First-principles data

PET-OMAD-S (machine-learned potential) run on Sn₄SSeTe₂ in P2/m, -3% biaxial strain in the (001) plane finished: strain energy = 7.325 meV/atom, half-trace of the in-plane stress tensor (compression negative) = -1.442 GPa
DFT-PBE run on In₄NP₂Sb in P-4m2, +2.25% shear strain between [001] and [100] finished: strain energy = 1.288 meV/atom, shearing stress = 0.717 GPa
Tersoff (force field) run on SiGe in P3m1, +3.6% biaxial strain in the (0001) plane finished: strain energy = 32.30 meV/atom, half-trace of the in-plane stress tensor (compression negative) = 6.391 GPa
DFT-PBE run on CdSn₂O₅ in Cmcm, -1.5% biaxial strain in the (001) plane finished: strain energy = 5.484 meV/atom, half-trace of the in-plane stress tensor (compression negative) = -3.609 GPa